- Mg$_{2}$Pd$_{3}$Bi (space group C2/m): r²SCAN volume 17.5 Å³/atom
- Hf$_{3}$Ru$_{4}$Al (space group Pmmm): LDA volume 15.3 Å³/atom
- Hf$_{2}$ZrNbN$_{4}$ (space group R-3m): r²SCAN volume 11.5 Å³/atom
- Y3InN (space group Pm-3m): r²SCAN volume 22.3 Å³/atom
- ScIrPtZn (space group F-43m): GGA-PBEsol volume 15.0 Å³/atom
- Nb2WS4Se2 (space group Cm): rVV10 volume 20.4 Å³/atom
- ordered Ta$_{0.75}$Nb$_{0.25}$Co$_{3}$ (space group Im-3m): GGA-PBEsol volume 11.5 Å³/atom
- Ag$_{2}$Cu$_{3}$ (space group Fmmm): r²SCAN volume 13.9 Å³/atom